First-principles data

wurtzite aluminium nitride by vdW-DF-C09 => frequency of the lowest Γ-point optical mode (negative values denote imaginary frequencies) 232.1 1/cm
Al6P5As (space group P-4m2, No. 115), at a pressure of 3 GPa by GGA-PBEsol => volumetric change -3.265 %